First-principles data

Within PBEsol+DMFT, Fe3MnNi3Pt [Imm2] is found to have a maximum dynamically screened moment of a d shell in the paramagnetic state of 3.455 Bohr magnetons and a largest unscreened (instantaneous) d-shell local moment of 3.639 Bohr magnetons.
Within PBEsol+DMFT, spinel Co3Se4 [Fd-3m] is found to have a maximum dynamically screened moment of a d shell in the paramagnetic state of 0.508 Bohr magnetons, a largest unscreened (instantaneous) d-shell local moment of 1.565 Bohr magnetons and a quasiparticle mass renormalisation of 1.504.
Co2GaGe [Fm-3m] (+2.25% uniaxial strain along [111], other dimensions held) was studied in PBEsol+DMFT, where its maximum dynamically screened moment of a d shell in the paramagnetic state equals 0.352 Bohr magnetons, its largest unscreened (instantaneous) d-shell local moment equals 1.380 Bohr magnetons and its quasiparticle mass renormalisation equals 1.680.
Within PBEsol+DMFT, Ag3Cu2F7 [I4/mmm] (pressure: 16 GPa) is found to have a maximum dynamically screened moment of a d shell in the paramagnetic state of 0.947 Bohr magnetons and a largest unscreened (instantaneous) d-shell local moment of 0.975 Bohr magnetons.
Within PBEsol+DMFT, Br4Cl2RuTl2 [C2/m] ((010) plane strained biaxially by -2.25%) is found to have a maximum dynamically screened moment of a d shell in the paramagnetic state of 1.697 Bohr magnetons and a largest unscreened (instantaneous) d-shell local moment of 2.105 Bohr magnetons.
F2MnSn2Te2 [P-4m2] was studied in PBEsol+DMFT, where its maximum dynamically screened moment of a d shell in the paramagnetic state equals 4.728 Bohr magnetons and its largest unscreened (instantaneous) d-shell local moment equals 4.759 Bohr magnetons.
Within PBEsol+DMFT, CoInNi4 [Pm] is found to have a maximum dynamically screened moment of a d shell in the paramagnetic state of 1.222 Bohr magnetons, a largest unscreened (instantaneous) d-shell local moment of 1.715 Bohr magnetons and a quasiparticle mass renormalisation of 2.883.
Within PBEsol+DMFT, Cr2N4NbTi [Cm] is found to have a maximum dynamically screened moment of a d shell in the paramagnetic state of 2.614 Bohr magnetons and a largest unscreened (instantaneous) d-shell local moment of 2.893 Bohr magnetons.
Within PBEsol+DMFT, Fe3Mo [Pm-3m] is found to have a maximum dynamically screened moment of a d shell in the paramagnetic state of 0.547 Bohr magnetons, a largest unscreened (instantaneous) d-shell local moment of 1.867 Bohr magnetons and a quasiparticle mass renormalisation of 1.764.
Within PBEsol+DMFT, AlInO8Rh2 [P-1] is found to have a maximum dynamically screened moment of a d shell in the paramagnetic state of 0.421 Bohr magnetons, a largest unscreened (instantaneous) d-shell local moment of 1.521 Bohr magnetons and a quasiparticle mass renormalisation of 1.246.
MnPd [P4/mmm] ((001) plane strained biaxially by +2%) was studied in PBEsol+DMFT (remark: not the ground state), where its maximum dynamically screened moment of a d shell in the paramagnetic state equals 3.939 Bohr magnetons and its largest unscreened (instantaneous) d-shell local moment equals 4.022 Bohr magnetons.
Within PBEsol+DMFT, WRu4NiAl2 [R-3m] (+2.4% biaxial strain in the (10-10) plane) is found to have a maximum dynamically screened moment of a d shell in the paramagnetic state of 0.252 Bohr magnetons, a largest unscreened (instantaneous) d-shell local moment of 1.477 Bohr magnetons and a quasiparticle mass renormalisation of 1.370.